formula  space group  functional  result
Y2RhIr3  R-3m  r²SCAN  number of electrons in occupied 4d states per Y atom 2.1; EF-referenced center of mass of the occupied Y 4d partial DOS -2.89 eV; number of electrons in occupied 4d states per Rh atom 8.3; EF-referenced center of mass of the occupied Rh 4d partial DOS -2.75 eV; number of electrons in occupied 5d states per Ir atom 8.0; EF-referenced center of mass of the occupied Ir 5d partial DOS -3.00 eV
orthorhombic PdCa3Sb2  Pnma, orthorhombic  r2SCAN+rVV10  ΔE(VB1–VB2) 0.00 eV